Calculations on the ZnSb(100)/tetragonal PbTiO3(100) interface with r2SCAN+rVV10 yield a work of separation W_sep of 0.37 J/m², a minimum distance across the interface d_min of 2.99 Å and an interface dipole potential of -0.58 eV.

With r2SCAN+rVV10, we obtain for the LaVO4(001)/YPtSb(110) interface a work of separation W_sep of 1.34 J/m², a minimum distance across the interface d_min of 2.20 Å and an interface dipole potential of 0.35 eV.

With r2SCAN+rVV10, we obtain for the Mo2C(010)/Ta2O5(110) interface (remark: this method failed a lab check: work of separation) a work of separation W_sep of 2.03 J/m².

With r2SCAN+rVV10, we obtain for Pm-3m Ti3InN(100) on I4/mmm TiH2(101) a work of separation W_sep of 2.64 J/m², a minimum distance across the interface d_min of 1.85 Å and a contact potential across the interface of -0.57 eV.

Calculations on the TiC(100)/CaF2(110) interface with r2SCAN+rVV10 (remark: this method failed a lab check: work of separation) yield a work of separation W_sep of 0.62 J/m².

Calculations on Fm-3m MnSe(100) on P-4m2 InGaP2(001) [zincblende (100)] with r2SCAN+rVV10 yield a work of separation W_sep of 1.18 J/m², a minimum distance across the interface d_min of 2.54 Å and an interface dipole potential of -0.49 eV.

With r2SCAN+rVV10, we obtain for a Ru(0001)/MoO2(010) stack a work of separation W_sep of 2.31 J/m², a work of adhesion Wad (at most 2γ_metal) of 2.31 J/m², an equilibrium wetting angle θeq of 107 ° and a metal–substrate distance of 1.66 Å.

Calculations on the V3S(110)/Ir(111) interface with r2SCAN+rVV10 yield a work of separation W_sep of 4.66 J/m², a minimum distance across the interface d_min of 2.48 Å and a contact potential across the interface of -2.12 eV.

Calculations on P63/mmc Tb(10-11) on P6/mmm VB2(10-11) with r2SCAN+rVV10 yield a work of separation W_sep of 3.36 J/m², a minimum distance across the interface d_min of 2.53 Å and a contact potential across the interface of -1.50 eV.

Calculations on the W5Si3(101)/NiF2(101) interface with r2SCAN+rVV10 (remark: this method failed a lab check: work of separation) yield a work of separation W_sep of 1.41 J/m².

Calculations on the Ti3AlC2(0001)/Pd4Se(001) interface with r2SCAN+rVV10 yield a work of separation W_sep of 4.98 J/m², a minimum distance across the interface d_min of 2.58 Å and a contact potential across the interface of 0.00 eV.

Calculations on Cm InGa3N4(010) [wurtzite (11-20)] on Cm AlGa3N4(010) [wurtzite (11-20)] with r2SCAN+rVV10 yield a work of separation W_sep of 4.41 J/m², a minimum distance across the interface d_min of 1.85 Å and an interface dipole potential of -0.19 eV.

Calculations on an AgMg(110)/TiN(110) stack with r2SCAN+rVV10 yield a work of separation W_sep of 2.58 J/m², a work of adhesion Wad (at most 2γ_metal) of 2.18 J/m², an equilibrium wetting angle θeq of 0 ° and a metal–substrate distance of 1.94 Å.

With r2SCAN+rVV10, we obtain for the GdInO3(10-10)/Zn2SnO4(001) [spinel (100)] interface a work of separation W_sep of 1.74 J/m², a minimum distance across the interface d_min of 2.00 Å and an interface dipole potential of -0.21 eV.

With r2SCAN+rVV10, we obtain for Pt(001) on BaO-ended BaSnO3(001) (cubic perovskite structure) (remark: this method failed a lab check: a work of adhesion's change between two substrates) a work of separation W_sep of 1.05 J/m², a work of adhesion Wad (at most 2γ_metal) of 1.05 J/m² and an equilibrium wetting angle θeq of 125 °.

Calculations on P2/c YTaO4(010) on R-3m RbSmO2(10-14) with r2SCAN+rVV10 yield a work of separation W_sep of 1.04 J/m², a minimum distance across the interface d_min of 2.23 Å and an interface dipole potential of 2.53 eV.

With r2SCAN+rVV10, we obtain for the ThOTe(001)/hexagonal CdS(10-10) interface a work of separation W_sep of 0.31 J/m², a minimum distance across the interface d_min of 3.51 Å and an interface dipole potential of -0.16 eV.

With r2SCAN+rVV10, we obtain for a NiAl(110)/Cu2O(111) stack (remark: this method failed its lab check) a work of separation W_sep of 2.19 J/m², a work of adhesion Wad (at most 2γ_metal) of 2.19 J/m² and an equilibrium wetting angle θeq of 85 °.

With r2SCAN+rVV10, we obtain for the PtTe2(0001)/MoSe2(0001) interface (remark: this method failed a lab check: work of separation) a work of separation W_sep of 0.30 J/m².

With r2SCAN+rVV10, we obtain for the Cu(100)/TiSi2(010) (Fddd) interface a work of separation W_sep of 3.24 J/m², a minimum distance across the interface d_min of 2.30 Å and a contact potential across the interface of 0.30 eV.

With r2SCAN+rVV10, we obtain for R-3m TlSbTe2(10-14) on P41212 TeO2(101) a work of separation W_sep of 0.44 J/m², a minimum distance across the interface d_min of 2.56 Å and an interface dipole potential of -0.10 eV.

Calculations on Pnma GdScO3(110) on P63/mmc WSe2(0001) with r2SCAN+rVV10 yield a work of separation W_sep of 0.40 J/m², a minimum distance across the interface d_min of 3.09 Å and an interface dipole potential of -0.21 eV.

Calculations on Pnnm CrB4(100) on Fm-3m VH2(110) with r2SCAN+rVV10 yield a work of separation W_sep of 3.80 J/m², a minimum distance across the interface d_min of 1.53 Å and a contact potential across the interface of 1.59 eV.

With r2SCAN+rVV10, we obtain for the ZrC(100)/MnSe(100) interface (remark: this method failed a lab check: work of separation) a work of separation W_sep of 0.83 J/m².

Calculations on the MgNb2O6(010)/GdAlO3(100) interface with r2SCAN+rVV10 yield a work of separation W_sep of 1.80 J/m², a minimum distance across the interface d_min of 1.93 Å and an interface dipole potential of 0.79 eV.

Calculations on the Ca2Si(011)/Bi4Ge3O12(110) interface with r2SCAN+rVV10 yield a work of separation W_sep of 2.30 J/m², a minimum distance across the interface d_min of 2.18 Å and an interface dipole potential of -1.92 eV.

With r2SCAN+rVV10, we obtain for P-1 Nb2Se9(001) on Pnma Cs2S(001) a work of separation W_sep of 0.51 J/m², a minimum distance across the interface d_min of 2.18 Å and an interface dipole potential of 1.76 eV.

Calculations on the Mo3Te4(01-12)/NiAl(110) interface with r2SCAN+rVV10 yield a work of separation W_sep of 0.96 J/m², a minimum distance across the interface d_min of 2.49 Å and a contact potential across the interface of 0.31 eV.

Calculations on the FeP2(010)/Y2Si2O7(110) interface with r2SCAN+rVV10 yield a work of separation W_sep of 0.88 J/m², a minimum distance across the interface d_min of 1.66 Å and an interface dipole potential of 0.98 eV.

Calculations on Fm-3m NiO(100) on Pnma SrSnO3(010) with r2SCAN+rVV10 yield a work of separation W_sep of 2.28 J/m², a minimum distance across the interface d_min of 2.08 Å and an interface dipole potential of -0.05 eV.

With r2SCAN+rVV10, we obtain for the Ta2N(0001)/CaHCl(001) interface (remark: this method failed a lab check: work of separation) a work of separation W_sep of 0.64 J/m².

With r2SCAN+rVV10, we obtain for the K3Bi(0001)/rhombohedral Al2O3(01-12) interface a work of separation W_sep of 0.42 J/m², a minimum distance across the interface d_min of 2.61 Å and an interface dipole potential of -1.52 eV.